DFT results

Ba2MoO4 (I4/mmm), (001) surface | the study of adsorption in HSE06 (starting from r²SCAN's structures) | adsorption energy E_ads of CO calculated with the HSE06 hybrid functional -0.69 eV
NaGdO2(1 0 0) (No. 141) | the study of adsorption in HSE06 (starting from r²SCAN's structures) | adsorption energy E_ads of CO calculated with the HSE06 hybrid functional -0.61 eV
GaPSe2S2 (P21/c), (100) surface, slab: large | the study of adsorption in HSE06 (starting from r²SCAN+rVV10's structures) | adsorption energy E_ads of CO calculated with the HSE06 hybrid functional 0.00 eV
Ta4Nb3Pt(1 1 0) (No. 123) | the study of adsorption in HSE06 (starting from r²SCAN's structures) | adsorption energy E_ads of CO calculated with the HSE06 hybrid functional -3.196 eV
Hf4ZrN6(1 3 0) (No. 63) | the study of adsorption in HSE06 (starting from r²SCAN's structures) | adsorption energy E_ads of CO calculated with the HSE06 hybrid functional -1.532 eV
Ag2BeSnTe4(1 1 0) (No. 82), slab: large | the study of adsorption in HSE06 (starting from r²SCAN's structures) | adsorption energy E_ads of CO calculated with the HSE06 hybrid functional -0.03 eV
kawazulite (Bi2Te2Se), (0001) face | the study of adsorption in HSE06 (starting from r²SCAN+rVV10's structures) | adsorption energy E_ads of CO calculated with the HSE06 hybrid functional 0.01 eV
ZrTaN(1 1 0) (No. 129) | the study of adsorption in HSE06 (starting from r²SCAN's structures) | adsorption energy E_ads of CO calculated with the HSE06 hybrid functional -3.033 eV
NaSnF5 (C2/c), (100) surface | the study of adsorption in HSE06 (starting from r²SCAN's structures) | adsorption energy E_ads of CO calculated with the HSE06 hybrid functional -0.173 eV
Zn3Ta2O8 (C2/c), (110) surface | the study of adsorption in HSE06 (starting from r²SCAN's structures) | adsorption energy E_ads of CO calculated with the HSE06 hybrid functional -0.45 eV
La2PbTe(10-14) (No. 166), slab: large | the study of adsorption in HSE06 (starting from r²SCAN+rVV10's structures) | adsorption energy E_ads of CO calculated with the HSE06 hybrid functional -0.62 eV
Sn5O6(1 0 0) (No. 14), slab: large | the study of adsorption in HSE06 (starting from r²SCAN+rVV10's structures) | adsorption energy E_ads of CO calculated with the HSE06 hybrid functional -0.10 eV